{"formula": "amorphous SiO₂ with 4.1 OH/nm²", "case": "reaction O-H* + HfCl4 → O-HfCl3* + HCl at a full inhibitor layer of 1,3-dimethylimidazol-2-ylidene (bound by IMe + H* → C5H9N2*; 0.7 per nm²), A = 1.45 nm², P = 10 Pa", "xc": "transition-state theory on ωB97M-V//r2SCAN+rVV10", "remark": "not checked against measurements; one patch of a glass that a learned potential made; the slab has a lower form; with estimated vibrations", "log10 of the net rate per site in s⁻¹ at 150 °C, for this reaction in the absence of competing ones": 2.4, "log10 of the net rate per site in s⁻¹ at 250 °C, for this reaction in the absence of competing ones": 3.9, "log10 of the net rate per site in s⁻¹ at 350 °C, for this reaction in the absence of competing ones": 4.1}
{"formula": "amorphous HfO2 with 6.7 OH per nm²", "case": "reaction HfCl4 → HfCl3* + Cl* at a full inhibitor layer of butylphosphonic acid (bound by BuPO3H2 + OH* → PC4H10O3* + H2O; 3.3 per nm²), 1.19 nm² cell, gas at 10 Pa", "xc": "transition-state theory on ωB97M-V//r2SCAN+rVV10", "remark": "not checked against measurements; a lower path may exist; from a constrained structure, not a true saddle; one patch of a glass that a learned potential made; the product can fall back, so it assumes a further step that takes 1 s; the top may be a constrained point on the way into the layer; with estimated vibrations", "log10 of the net rate per site in s⁻¹ at 150 °C, for this reaction in the absence of competing ones": -2.1, "log10 of the net rate per site in s⁻¹ at 250 °C, for this reaction in the absence of competing ones": -1.1, "log10 of the net rate per site in s⁻¹ at 350 °C, for this reaction in the absence of competing ones": -2.1}
{"formula": "bare W(110) surface", "case": "reaction Hf(OtBu)4 → C16H35HfO4* + H* (by C-H scission; Hf(OtBu)4 = tetrakis(tert-butoxo)hafnium) at a full inhibitor layer of (dimethylamino)trimethylsilane (bound by SiMe3(NMe2) → SiC5H14N* + ½ H2; 2.0 per nm²), A = 1.48 nm², P = 10 Pa", "xc": "transition-state theory on rev-vdW-DF2//r2SCAN+rVV10", "remark": "not checked against measurements; assumes that the H is carried off; with estimated vibrations", "log10 of the net rate per site in s⁻¹ at 150 °C, for this reaction in the absence of competing ones": -19.9, "log10 of the net rate per site in s⁻¹ at 250 °C, for this reaction in the absence of competing ones": -17.5, "log10 of the net rate per site in s⁻¹ at 350 °C, for this reaction in the absence of competing ones": -15.8}
{"formula": "amorphous Si3N4 with 4.3 NH2 and 4.3 NH per nm²", "case": "reaction [C5H7O2]* + Mo(CO)6 → [C5H7O2]Mo(CO)5* + CO at a full inhibitor layer of acetylacetone (enol) (bound by Hacac + NH2* → C5H7O2* + NH3; 3.4 per nm²), less one molecule per cell,, 1.16 nm² cell, gas at 10 Pa", "xc": "transition-state theory on optB88-vdW//r2SCAN+rVV10", "remark": "not checked against measurements; an unconfirmed saddle; its edge-sharing tetrahedra may be unusually reactive; one patch of a glass that a learned potential made; the slab has a lower form; with estimated vibrations", "log10 of the net rate per site in s⁻¹ at 150 °C, for this reaction in the absence of competing ones": -5.0, "log10 of the net rate per site in s⁻¹ at 250 °C, for this reaction in the absence of competing ones": -4.0, "log10 of the net rate per site in s⁻¹ at 350 °C, for this reaction in the absence of competing ones": -3.4}
{"formula": "bare Ru(0001) surface", "case": "reaction Hf(MeCp)2Me(OMe) → C14H19HfO* + H* (by C-H scission; Hf(MeCp)2Me(OMe) = methoxo(methyl)bis(methylcyclopentadienyl)hafnium) at a full inhibitor layer of acetylacetone (enol) (bound by Hacac → C5H7O2* + ½ H2; 2.5 per nm²), A = 1.57 nm², P = 10 Pa", "xc": "transition-state theory on rev-vdW-DF2//r2SCAN+rVV10", "remark": "not checked against measurements; assumes that the H is carried off; with estimated vibrations", "log10 of the net rate per site in s⁻¹ at 150 °C, for this reaction in the absence of competing ones": -14.0, "log10 of the net rate per site in s⁻¹ at 250 °C, for this reaction in the absence of competing ones": -12.2, "log10 of the net rate per site in s⁻¹ at 350 °C, for this reaction in the absence of competing ones": -10.9}
{"formula": "amorphous Al₂O₃ with 7.2 OH/nm²", "case": "reaction C8H17S* + H* → OctSH at a full inhibitor layer of 1-octanethiol (bound by OctSH + OH* → C8H17S* + H2O; 4.5 per nm²), 1.11 nm² periodic slab model", "xc": "transition-state theory on HSE06-D3(BJ)//r2SCAN+rVV10", "remark": "r2SCAN+rVV10 missed its lab check on layers' densities and losses; one patch of a glass that a learned potential made; the loss may only thin the layer; the saddle may be that of another motion; the slab has a lower form", "log10 of the net rate per site in s⁻¹ at 150 °C, for this reaction in the absence of competing ones": -0.7, "log10 of the net rate per site in s⁻¹ at 250 °C, for this reaction in the absence of competing ones": 2.1, "log10 of the net rate per site in s⁻¹ at 350 °C, for this reaction in the absence of competing ones": 3.9, "log10 of the net rate per site in s⁻¹ at 450 °C, for this reaction in the absence of competing ones": 5.3}
{"formula": "TiN(111) with a full monolayer of O at the next-layer N lattice sites and 1/3 ML H bonded to O", "case": "reaction O-H* + MoO2Cl2 → O-MoO2Cl* + HCl at a full inhibitor layer of trimethoxy(propyl)silane (bound by Si(nPr)(OMe)3 + H* → SiC5H13O2* + CH4O; 1.8 per nm²), A = 1.62 nm², P = 10 Pa", "xc": "transition-state theory on optB88-vdW//r2SCAN+rVV10", "remark": "not checked against measurements; from a constrained structure, not a true saddle; other bonds change too; the adsorbed precursor is ionized, so this holds only at about one per cell; the products lie above the transition state; with estimated vibrations", "log10 of the net rate per site in s⁻¹ at 250 °C, for this reaction in the absence of competing ones": 2.2, "log10 of the net rate per site in s⁻¹ at 400 °C, for this reaction in the absence of competing ones": 1.6, "log10 of the net rate per site in s⁻¹ at 550 °C, for this reaction in the absence of competing ones": 1.2}